Computed values

With r2SCAN, we obtain for CaLuY3Si3O13 (space group #173) a magnetization M of 0.00 μB/atom.
With r2SCAN+U, we obtain for FeTiO4 (space group #109) a magnetization M of 0.67 μB/atom.
With r2SCAN, we obtain for Sc3Co2Cd (space group #123) a magnetization M of 0.00 μB/atom.
With r2SCAN+rVV10, we obtain for OsP (space group #62) a magnetization M of 0.00 μB/atom.